First-principles data

Task: estimate the r2SCAN+rVV10 result for substitutional S on the Te site in Bi3SbTe6 (R-3m) (at the 6c lattice site of an ordered alloy, surrounded by 3 bismuth atoms averaging 3.07 Å from the site).
Answer: Bader charge on S for defect charge state q = 0 -0.82 e